Simulation summary

HSE (25% exact exchange in Si, 33% in Ge) defect energies with mass action run on B-doped Si (10^18.15 cm⁻³) grown at 1000 °C (remark: an upper limit) finished: base-10 logarithm of the compensating charge per cubic centimeter = 12
PBE run on tetragonal BaIr (P4/nmm), (110) face (remark: perhaps lowered by a distortion) finished: surface energy per unit area = 0.16 J/m^2
r2SCAN+rVV10 run on trigonal PbThI6 (P-31c), Tl on the Pb site (TlPb) finished: emission linewidth at RT = 0.35 eV, Huang-Rhys factor of the defect = 27.5
PBE phonon scattering with HSE06-matched bands in an energy-diffusion equation run on 1.5 µm, 1×10¹⁵ cm⁻³ doped GeSi layer finished: electron drift velocity under breakdown conditions = 0.795 10⁷ cm/s
r2SCAN run on orthorhombic MgH2F4 (Fdd2) finished: theoretical density = 2.49 g/cm^3, E_hull (compound itself excluded from the hull) = 18 meV atom⁻¹, E_coh per atom = 3.98 eV atom⁻¹
band alignment in G0W0 (on r2SCAN's bands) run on PbZn2TiO6 (R3), (10-14) surface finished: quasiparticle ionisation energy (IE) from G_0W_0 = 8.19 eV, G0W0 electron affinity of the most stable surface = 5.54 eV
r2SCAN run on ThPt6B2 (R-3m) finished: formation energy from the elements = -0.75 eV atom⁻¹
r2SCAN run on rhombohedral CoAl3O6 (R3), (11-20) face, non-spin-polarized (remark: may be polar) finished: surface energy per unit area = 2.35 J/m^2
r2SCAN+rVV10 run on ThNi3Al2 (Cmmm) finished: net spin moment = 0.00 μ_B/atom
VASP (PBE+U) run on carbon–silicon complex in Al18Ga18N36 finished: trap level above the valence band edge = 0.5826 eV, nonradiative hole capture barrier = 0.00832 eV, DLTS peak position = 282 K, coefficient of radiative electron capture = 2.55 10⁻¹³ cm³/s
PBEsol run on tetragonal Na2CdSiO4 (I-4) finished: theoretical density = 3.79 g/cm^3
r2SCAN+rVV10 run on tetragonal LiZnVS4 (I-4), (101) face (remark: may be polar) finished: surface energy per unit area = 0.38 J/m^2